Calculated properties

According to vdW-DF2, Mo2SeTe3 in Pm (uniaxial [100] strain of +3%) has an atomic volume of 29 Å^3/atom. At the DFT-r2SCAN level, BaAuAs in P-6m2 (remark: without LO-TO splitting) shows a highest-frequency Γ mode without LO–TO splitting of 138 cm^-1.